First-principles data

Within MGGAC, PdNiGe [P4/nmm] (-1.5% biaxial strain in the (110) plane) is found to have a near-Fermi-level density of states (DOS, window half-width ≈ 0.2 eV) of 0.161 states/eV per atom.

orthorhombic barium strontium copper arsenide BaSrCuAs$_2$ [Cmc2$_1$] (under +3% shear between [001] and [010]) was studied in BEEF-vdW (remark: doubtful: it relaxed to a cell whose proportions differ from the given one's by over 8%), where its near-Fermi-level density of states (DOS, window half-width ≈ 0.2 eV) equals 0.666 states/eV per atom, its energy difference ΔE with respect to the unstrained lattice equals 1.371 meV per atom and its shearing stress equals 0.483 GPa.